Simulation summary

According to AMSET without the carriers' screening of phonons (r²SCAN's bands fitted to HSE06's, with spin-orbit coupling), RhTiLiSi (space group F-43m) (temperature: 900, bands: hse06, carriers: holes, doping: 19) has a hole mobility at 900 K (AMSET) of 9 cm²/(V s), an AMSET hole mobility along the second-best axis at 900 K of 9 cm²/(V s), a Fröhlich scattering fraction for holes in the impurity-free crystal at 900 K of 91 %, a polar optical phonon scattering rate of holes in the pure crystal at 900 K of 140.3 per ps, an AMSET-calculated mobility at 900 K for a hole concentration of 10¹⁹ cm⁻³ of 8 cm²/(V s) and a σ (p = 10¹⁹ cm⁻³, 900 K, AMSET) of 13 S/cm. According to AMSET without the carriers' screening of phonons (r²SCAN's bands fitted to HSE06's, with spin-orbit coupling), Sn2Sb2Se5 (space group P-3m1) (temperature: 900, bands: hse06, carriers: holes, doping: 19) has a hole mobility at 900 K (AMSET) of 11 cm²/(V s), an AMSET hole mobility along the second-best axis at 900 K of 12 cm²/(V s), a Fröhlich scattering fraction for holes in the impurity-free crystal at 900 K of 86 %, a polar optical phonon scattering rate of holes in the pure crystal at 900 K of 228.3 per ps, an AMSET-calculated mobility at 900 K for a hole concentration of 10¹⁹ cm⁻³ of 11 cm²/(V s) and a σ (p = 10¹⁹ cm⁻³, 900 K, AMSET) of 41 S/cm. According to AMSET without the carriers' screening of phonons (r²SCAN's bands fitted to HSE06's, with spin-orbit coupling), Hf2YCsTe6 (space group Cmc21) (temperature: 900, bands: hse06, carriers: holes, doping: 19) has a hole mobility at 900 K (AMSET) of 20 cm²/(V s), an AMSET hole mobility along the second-best axis at 900 K of 30 cm²/(V s), a Fröhlich scattering fraction for holes in the impurity-free crystal at 900 K of 98 %, a polar optical phonon scattering rate of holes in the pure crystal at 900 K of 309.1 per ps, an AMSET-calculated mobility at 900 K for a hole concentration of 10¹⁹ cm⁻³ of 19 cm²/(V s) and a σ (p = 10¹⁹ cm⁻³, 900 K, AMSET) of 34 S/cm. According to AMSET without the carriers' screening of phonons (r²SCAN's bands fitted to HSE06's, with spin-orbit coupling), ZnAg2GeS4 (space group I-42m) (temperature: 900, bands: hse06, carriers: holes, doping: 19) has a hole mobility at 900 K (AMSET) of 3 cm²/(V s), an AMSET hole mobility along the second-best axis at 900 K of 3 cm²/(V s), a Fröhlich scattering fraction for holes in the impurity-free crystal at 900 K of 89 %, a polar optical phonon scattering rate of holes in the pure crystal at 900 K of 314.8 per ps, an AMSET-calculated mobility at 900 K for a hole concentration of 10¹⁹ cm⁻³ of 3 cm²/(V s) and a σ (p = 10¹⁹ cm⁻³, 900 K, AMSET) of 5 S/cm.